Relaxed structures from a DFT study of W on Si's site at the C core of the 90° Shockley partial in SiC (F-43m)

They can include metastable forms and reference structures, such as a clean host or a free molecule. Learned potentials proposed many of the starting structures, and made any amorphous part.

The defect in the dipole's cell (C288Si287W), relaxed in r2SCAN:
576
Lattice="15.0888 -15.1411 0.0158 16.9147 15.1411 -0.0209 0 0 12.3218" pbc="T T T"
C 19.138 -7.866 0.005
Si 15.609 -7.253 0.005
Si 20.908 -7.252 0.005
C 15.649 -5.363 0.008
C 20.933 -5.38 0.016
Si 22.706 -4.791 0.033
Si 6.601 -4.69 0.004
Si 17.438 -4.73 0.009
C 27.859 -2.938 0.002
C 12.198 -2.825 0.001
C 17.542 -2.842 0.012
Si 2.875 -2.191 0.003
Si 14.037 -2.199 0.006
Si 19.338 -2.208 0.012
C 2.614 -0.305 0.025
C 14.293 -0.316 0.008
C 19.56 -0.32 0.007
Si 16.091 0.322 0.002
Si 21.395 0.28 0.003
Si 6.049 0.364 0.013
C 16.274 2.21 0.005
C 21.631 2.183 0.014
Si 18.072 2.847 0.006
Si 12.823 2.893 0.002
C 18.15 4.738 0.003
C 23.531 4.694 0.015
C 12.868 4.758 0.005
Si 25.341 5.329 -0.006
Si 14.63 5.373 0.002
Si 19.943 5.366 0.005
C 9.341 7.239 -0.004
C 14.639 7.25 0
C 19.964 7.262 -0.004
Si 11.108 7.841 0.014
Si 16.401 7.888 -0.006
Si 21.753 7.896 -0.003
C 11.09 9.702 0.036
C 16.366 9.774 -0.013
C 21.731 9.796 -0.013
Si 12.836 10.341 -0.001
Si 18.128 10.412 -0.016
C 22.767 -2.918 0.056
Si 10.914 0.498 0.14
Si 23.468 2.776 0.073
Si 24.529 -2.353 0.165
C 25.05 -0.55 0.641
Si 8.812 0.505 1.166
C 26.589 -0.518 1.336
C 9.412 -2.731 1.447
C 13.046 -12.937 1.531
Si 14.809 -12.296 1.54
C 14.734 -10.406 1.542
C 20.029 -10.365 1.53
Si 11.126 -9.805 1.542
Si 16.504 -9.77 1.544
C 11.128 -7.887 1.54
C 16.491 -7.883 1.545
C 21.777 -7.883 1.54
Si 12.93 -7.254 1.544
Si 7.543 -7.226 1.55
Si 18.263 -7.248 1.546
C 12.968 -5.353 1.547
C 18.295 -5.367 1.55
C 7.551 -5.294 1.54
Si 9.369 -4.659 1.504
Si 14.775 -4.73 1.549
C 3.826 -2.808 1.547
Si 26.98 -2.348 1.548
Si 11.341 -2.152 1.528
C 22.133 -0.382 1.541
Si 18.718 0.32 1.543
Si 30.174 0.309 1.496
C 3.258 2.232 1.528
C 13.646 2.215 1.545
C 8.446 2.318 1.466
Si 26.255 2.725 1.531
Si 15.422 2.847 1.547
Si 4.98 2.906 1.514
Si 10.198 2.944 1.526
C 15.495 4.733 1.543
C 20.832 4.728 1.55
C 26.235 4.666 1.525
C 10.219 4.792 1.539
Si 6.696 5.402 1.508
Si 11.99 5.372 1.543
Si 17.271 5.371 1.542
C 17.291 7.261 1.536
C 22.663 7.262 1.539
Si 13.752 7.864 1.542
Si 19.069 7.898 1.535
C 13.723 9.737 1.539
C 19.042 9.793 1.527
Si 15.468 10.392 1.527
Si 20.821 10.438 1.526
C 15.379 12.277 1.512
Si 17.114 12.932 1.513
C 16.89 14.822 1.508
Si 23.549 -7.3 1.553
C 23.549 -5.456 1.564
Si 25.303 -4.86 1.618
Si 20.07 -4.751 1.554
C 20.15 -2.867 1.555
C 14.88 -2.838 1.554
Si 21.923 -2.273 1.571
Si 16.695 -2.203 1.552
Si 5.611 -2.14 1.562
C 5.335 -0.254 1.609
C 11.756 -0.301 1.592
C 16.91 -0.315 1.553
Si 3.479 0.347 1.557
Si 13.5 0.325 1.565
C 24.361 2.104 1.622
C 18.937 2.21 1.551
Si 20.762 2.828 1.56
Si 22.64 5.342 1.561
C 11.993 7.233 1.551
C 25.285 -3.026 1.702
Si 23.894 0.209 1.856
C 9.091 -0.276 2.894
Si 27.425 0.254 2.932
Si 8.603 -2.102 3.019
C 29.296 -0.34 2.997
C 27.241 2.159 3.037
Si 29.029 2.818 3.044
Si 7.576 2.948 3.014
C 7.578 4.801 3.043
Si 14.478 12.912 3.042
C 15.711 -12.925 3.079
Si 17.461 -12.284 3.087
C 12.048 -10.422 3.078
C 17.393 -10.4 3.084
Si 13.833 -9.782 3.081
Si 19.148 -9.758 3.08
C 8.44 -7.88 3.086
C 13.824 -7.886 3.083
C 19.133 -7.886 3.084
Si 15.609 -7.255 3.085
Si 20.897 -7.273 3.083
Si 10.237 -7.229 3.077
C 15.649 -5.365 3.087
C 20.908 -5.415 3.091
C 10.258 -5.301 3.067
Si 22.676 -4.849 3.095
Si 12.084 -4.704 3.086
Si 17.435 -4.733 3.089
Si 6.653 -4.631 3.086
C 22.682 -3.022 3.097
C 27.868 -2.921 3.087
C 12.167 -2.806 3.099
C 17.537 -2.845 3.092
C 6.647 -2.665 3.086
Si 2.869 -2.193 3.08
Si 14.026 -2.192 3.098
Si 19.327 -2.219 3.093
C 2.624 -0.303 3.081
C 14.289 -0.309 3.124
C 19.535 -0.329 3.086
Si 0.823 0.325 3.061
Si 10.864 0.345 3.095
Si 16.091 0.324 3.107
Si 21.331 0.273 3.061
C 11.013 2.234 3.062
C 16.276 2.213 3.091
C 21.645 2.166 3.107
C 5.819 2.354 3.066
Si 12.789 2.848 3.079
Si 18.072 2.849 3.09
C 12.848 4.726 3.082
C 18.152 4.743 3.084
C 23.539 4.688 3.111
Si 25.347 5.332 3.073
Si 9.343 5.395 3.075
Si 14.619 5.357 3.082
Si 19.946 5.373 3.085
C 9.342 7.246 3.084
C 14.633 7.237 3.08
C 19.973 7.276 3.076
Si 11.114 7.832 3.097
Si 16.397 7.882 3.076
Si 21.767 7.917 3.075
C 11.105 9.68 3.118
C 16.365 9.769 3.067
C 21.762 9.838 3.066
Si 12.839 10.344 3.083
Si 18.126 10.411 3.065
C 18.031 12.299 3.054
Si 24.368 -2.358 3.24
Si 6.012 0.504 3.212
Si 23.522 2.76 3.163
C 23.848 -0.521 3.708
Si 8.104 0.511 4.249
C 22.318 -0.496 4.435
C 26.773 -0.386 4.504
C 8.435 2.321 4.55
C 13.036 -12.939 4.608
Si 14.806 -12.299 4.619
C 14.733 -10.408 4.622
C 20.028 -10.361 4.63
Si 11.149 -9.778 4.618
Si 16.503 -9.772 4.624
C 11.141 -7.87 4.616
C 16.49 -7.885 4.626
C 21.78 -7.879 4.624
Si 18.261 -7.252 4.625
Si 23.55 -7.286 4.639
Si 7.542 -7.225 4.626
Si 12.938 -7.247 4.622
C 12.976 -5.351 4.622
C 18.293 -5.372 4.629
C 23.552 -5.431 4.646
C 7.55 -5.295 4.625
Si 20.067 -4.762 4.629
Si 9.367 -4.66 4.619
Si 14.781 -4.728 4.628
C 20.145 -2.887 4.633
C 3.808 -2.825 4.616
C 14.891 -2.84 4.632
C 9.405 -2.733 4.618
Si 21.918 -2.325 4.62
Si 26.979 -2.282 4.603
Si 16.705 -2.202 4.634
Si 5.576 -2.14 4.623
C 16.939 -0.316 4.639
Si 3.416 0.338 4.642
Si 18.741 0.32 4.63
Si 30.16 0.308 4.557
C 3.25 2.232 4.618
C 13.633 2.218 4.627
C 18.941 2.211 4.63
Si 15.417 2.846 4.627
Si 20.765 2.83 4.628
Si 26.34 2.81 4.61
Si 4.975 2.912 4.618
Si 10.192 2.898 4.6
C 15.491 4.733 4.625
C 20.833 4.731 4.625
C 26.279 4.715 4.605
C 10.215 4.763 4.611
Si 6.698 5.401 4.595
Si 11.986 5.358 4.624
Si 17.269 5.369 4.623
Si 22.639 5.356 4.63
C 11.995 7.217 4.629
C 17.288 7.259 4.617
C 22.661 7.271 4.617
Si 13.753 7.857 4.62
Si 19.066 7.895 4.615
C 13.729 9.729 4.615
C 19.037 9.787 4.607
Si 15.47 10.393 4.606
Si 20.814 10.43 4.605
C 15.382 12.283 4.588
Si 17.117 12.934 4.592
C 16.894 14.826 4.576
Si 25.314 -4.843 4.664
C 25.298 -2.991 4.7
Si 11.298 -2.154 4.654
C 5.161 -0.279 4.679
C 11.574 -0.271 4.7
Si 13.435 0.337 4.659
C 24.559 2.144 4.7
Si 25.028 0.252 4.871
C 7.824 -0.282 5.96
C 10.275 -5.325 6.147
C 27.869 -2.931 6.136
Si 8.321 -2.135 6.091
C 19.649 -0.33 6.128
C 29.37 -0.342 6.112
Si 21.521 0.272 6.082
Si 27.579 0.258 6.052
C 21.686 2.172 6.139
C 27.266 2.157 6.142
C 5.871 2.259 6.143
Si 29.042 2.829 6.139
Si 7.585 2.935 6.102
C 7.577 4.791 6.13
Si 25.351 5.341 6.146
Si 9.343 5.385 6.15
C 16.367 9.775 6.15
C 21.73 9.8 6.147
Si 12.84 10.34 6.148
Si 18.129 10.414 6.147
C 18.033 12.302 6.139
Si 14.484 12.904 6.125
C 15.705 -12.925 6.164
Si 17.455 -12.282 6.168
C 12.053 -10.413 6.16
C 17.393 -10.394 6.166
Si 13.836 -9.776 6.164
Si 19.147 -9.739 6.162
C 8.443 -7.874 6.166
C 13.826 -7.881 6.164
C 19.139 -7.865 6.165
Si 15.612 -7.251 6.167
Si 10.243 -7.236 6.157
Si 20.909 -7.25 6.165
C 15.653 -5.36 6.17
C 20.935 -5.376 6.172
Si 22.709 -4.784 6.185
Si 6.601 -4.688 6.165
Si 12.096 -4.713 6.162
Si 17.442 -4.729 6.171
C 22.769 -2.897 6.187
C 6.525 -2.799 6.162
C 12.201 -2.822 6.165
C 17.553 -2.84 6.174
Si 2.875 -2.19 6.166
Si 14.042 -2.197 6.172
Si 19.354 -2.214 6.169
C 2.613 -0.304 6.189
C 14.3 -0.314 6.176
Si 0.807 0.324 6.16
Si 16.103 0.324 6.172
Si 6.048 0.365 6.175
C 16.276 2.212 6.169
C 11.069 2.343 6.157
Si 18.075 2.846 6.167
Si 23.538 2.785 6.174
Si 12.822 2.894 6.166
C 18.15 4.737 6.164
C 23.544 4.703 6.161
C 12.867 4.758 6.167
Si 14.628 5.374 6.165
Si 19.943 5.364 6.162
C 9.342 7.24 6.16
C 14.639 7.25 6.163
C 19.964 7.262 6.157
Si 11.113 7.83 6.167
Si 16.401 7.889 6.157
Si 21.751 7.902 6.154
C 11.101 9.682 6.177
Si 24.546 -2.342 6.275
Si 10.913 0.499 6.303
C 25.094 -0.519 6.614
Si 8.812 0.506 7.328
C 26.597 -0.516 7.426
C 9.413 -2.729 7.608
C 8.446 2.319 7.627
C 13.045 -12.938 7.696
Si 14.809 -12.295 7.704
C 14.736 -10.405 7.704
C 20.03 -10.362 7.691
Si 11.131 -9.801 7.701
Si 16.505 -9.768 7.706
C 11.132 -7.884 7.701
C 16.495 -7.88 7.706
C 21.777 -7.876 7.702
Si 12.933 -7.251 7.705
Si 23.546 -7.29 7.715
Si 7.544 -7.222 7.708
Si 18.268 -7.243 7.707
C 12.973 -5.35 7.708
C 18.306 -5.36 7.711
C 23.548 -5.438 7.725
C 7.552 -5.291 7.701
Si 25.317 -4.886 7.744
Si 9.37 -4.657 7.665
Si 14.781 -4.726 7.711
Si 20.083 -4.737 7.713
C 20.18 -2.852 7.715
C 3.825 -2.807 7.71
C 14.892 -2.834 7.717
Si 26.991 -2.351 7.674
Si 11.342 -2.151 7.69
Si 16.715 -2.2 7.715
Si 21.961 -2.244 7.725
Si 5.61 -2.139 7.724
C 22.219 -0.352 7.694
C 16.96 -0.314 7.708
Si 3.478 0.348 7.721
Si 13.502 0.327 7.727
Si 18.798 0.315 7.696
Si 30.162 0.308 7.667
C 24.377 2.144 7.747
C 3.258 2.233 7.69
C 13.646 2.217 7.707
C 18.961 2.205 7.7
Si 26.267 2.736 7.68
Si 15.423 2.85 7.708
Si 20.786 2.813 7.697
Si 4.98 2.908 7.676
Si 10.198 2.945 7.688
C 15.494 4.736 7.705
C 20.841 4.72 7.697
C 26.243 4.673 7.682
C 10.219 4.793 7.701
Si 6.696 5.406 7.67
Si 11.99 5.374 7.706
Si 17.272 5.371 7.703
Si 22.642 5.357 7.698
C 11.992 7.234 7.712
C 17.291 7.262 7.698
C 22.663 7.271 7.693
Si 13.75 7.866 7.702
Si 19.069 7.898 7.695
C 13.72 9.741 7.698
C 19.041 9.792 7.69
Si 15.465 10.394 7.689
Si 20.82 10.438 7.688
C 15.374 12.28 7.674
Si 17.11 12.933 7.677
C 16.881 14.823 7.675
C 25.317 -3.069 7.775
C 5.334 -0.253 7.771
C 11.758 -0.299 7.754
Si 24.001 0.276 7.811
C 9.091 -0.276 9.055
Si 27.346 0.226 9.129
C 15.711 -12.924 9.243
Si 17.462 -12.282 9.249
C 12.041 -10.43 9.24
C 17.395 -10.396 9.246
Si 13.83 -9.785 9.243
Si 19.151 -9.752 9.242
C 8.442 -7.879 9.246
C 13.824 -7.888 9.244
C 19.14 -7.875 9.246
Si 15.612 -7.253 9.246
Si 20.905 -7.256 9.246
Si 10.237 -7.228 9.237
C 15.656 -5.362 9.249
C 10.26 -5.301 9.228
Si 12.085 -4.703 9.247
Si 6.653 -4.631 9.247
C 27.853 -2.917 9.242
C 6.647 -2.665 9.248
Si 2.866 -2.193 9.243
Si 8.603 -2.102 9.18
C 2.62 -0.303 9.243
C 29.258 -0.341 9.168
Si 0.816 0.325 9.226
C 27.219 2.142 9.203
C 11.013 2.235 9.223
C 16.284 2.213 9.245
C 5.82 2.355 9.227
Si 18.083 2.845 9.242
Si 29.02 2.806 9.208
Si 7.576 2.95 9.175
Si 12.788 2.851 9.24
C 12.847 4.73 9.245
C 18.157 4.739 9.24
C 23.531 4.72 9.249
C 7.578 4.804 9.204
Si 25.345 5.337 9.225
Si 9.342 5.398 9.236
Si 14.618 5.36 9.244
Si 19.951 5.367 9.239
C 14.631 7.24 9.242
C 9.34 7.251 9.244
C 19.976 7.272 9.234
Si 16.396 7.883 9.237
Si 21.768 7.916 9.234
C 16.362 9.77 9.23
C 21.763 9.837 9.228
Si 12.832 10.348 9.242
Si 18.124 10.41 9.227
C 18.026 12.299 9.218
Si 14.465 12.913 9.206
C 20.924 -5.388 9.255
Si 22.69 -4.803 9.265
Si 17.446 -4.726 9.252
C 22.734 -2.941 9.271
C 12.17 -2.805 9.259
C 17.561 -2.838 9.255
Si 24.491 -2.423 9.297
Si 14.032 -2.191 9.256
Si 19.364 -2.208 9.263
C 24.503 -0.584 9.326
C 14.3 -0.308 9.278
C 19.613 -0.321 9.261
Si 10.864 0.346 9.255
Si 16.109 0.325 9.257
Si 21.453 0.284 9.287
C 21.655 2.186 9.264
Si 23.481 2.821 9.253
Si 11.112 7.837 9.259
C 11.097 9.687 9.276
Si 6.013 0.505 9.373
Si 8.105 0.512 10.41
C 26.711 -0.436 10.744
Si 30.135 0.303 10.726
C 8.436 2.322 10.71
C 16.88 14.825 10.738
C 13.027 -12.942 10.772
Si 14.801 -12.302 10.781
C 14.73 -10.409 10.784
C 20.028 -10.359 10.791
Si 11.141 -9.79 10.78
Si 16.502 -9.771 10.786
C 11.135 -7.88 10.777
C 16.493 -7.882 10.787
C 21.78 -7.875 10.785
Si 12.935 -7.251 10.782
Si 23.548 -7.281 10.798
Si 7.543 -7.227 10.787
Si 18.266 -7.245 10.787
C 12.974 -5.354 10.782
C 18.303 -5.362 10.792
C 23.549 -5.425 10.809
C 7.55 -5.297 10.786
Si 25.308 -4.839 10.836
Si 9.367 -4.661 10.779
Si 14.781 -4.729 10.787
Si 20.081 -4.741 10.798
C 20.182 -2.861 10.806
C 3.808 -2.827 10.777
C 14.893 -2.841 10.79
C 9.405 -2.734 10.778
Si 21.971 -2.251 10.83
Si 26.983 -2.294 10.79
Si 11.299 -2.154 10.813
Si 16.708 -2.201 10.79
Si 5.576 -2.141 10.784
C 5.162 -0.279 10.839
C 16.942 -0.316 10.791
Si 3.417 0.339 10.801
Si 13.437 0.337 10.813
Si 18.745 0.32 10.789
C 3.251 2.233 10.778
C 13.635 2.218 10.785
C 18.942 2.212 10.788
C 24.439 2.223 10.804
Si 15.421 2.845 10.783
Si 20.759 2.835 10.794
Si 26.335 2.785 10.766
Si 4.976 2.913 10.779
Si 10.192 2.899 10.76
C 15.493 4.732 10.783
C 20.832 4.733 10.786
C 26.256 4.695 10.767
C 10.215 4.764 10.77
Si 6.698 5.404 10.755
Si 11.984 5.364 10.787
Si 17.272 5.367 10.78
Si 22.635 5.355 10.79
C 11.991 7.227 10.795
C 17.29 7.257 10.776
C 22.661 7.269 10.779
Si 13.75 7.861 10.782
Si 19.068 7.892 10.774
C 13.721 9.734 10.778
C 19.038 9.785 10.766
Si 15.464 10.395 10.768
Si 20.815 10.428 10.766
C 15.371 12.284 10.753
Si 17.109 12.934 10.754
C 25.291 -2.985 10.872
C 22.276 -0.401 10.858
C 11.576 -0.271 10.857
W 24.569 0.243 10.968
C 7.825 -0.282 12.12
Si 27.516 0.239 12.245
C 15.705 -12.925 12.322
Si 17.454 -12.283 12.328
C 12.044 -10.421 12.322
C 17.392 -10.395 12.326
Si 13.831 -9.781 12.325
Si 19.146 -9.74 12.323
C 8.439 -7.883 12.327
C 13.822 -7.885 12.325
Si 10.239 -7.242 12.319
C 10.273 -5.329 12.307
Si 12.093 -4.716 12.322
C 6.526 -2.8 12.322
Si 8.321 -2.135 12.251
C 29.344 -0.342 12.283
Si 0.808 0.323 12.316
C 27.239 2.147 12.306
C 5.871 2.259 12.303
C 11.07 2.343 12.316
Si 29.028 2.82 12.301
Si 7.586 2.935 12.262
C 7.577 4.791 12.289
Si 9.344 5.385 12.309
C 18.033 12.301 12.297
Si 14.473 12.905 12.296
